DFT results

r2SCAN run on bcc In, Na(In), on 1 of 32 sublattice sites finished: lattice constant a = 3.765 Å, mean distance from the doped site to its 8 nearest neighbours = 3.366 Å, change in volume per atom = -0.115 %
r2SCAN run on Y₅ScP₂As₃Sb (Cm, #8) finished: volume = 24.3 Å³/atom
PBEsol run on HfTa₄VC₄ (P2/m, #10), Cᵢ (q = 0), supercell size: 30 atoms (remark: doubtful: it relaxed to a cell whose proportions differ from the given one's by over 8%) finished: density of states within about 0.4 eV of the Fermi level = 0.378 states/eV per atom
DD-r2SCANH run on ordered Mg₀.₇₅Zn₀.₂₅O (C2/m, #12) finished: theoretical widest gap near the Fermi level = 5.933 eV, theoretical gap between filled and empty levels = 5.933 eV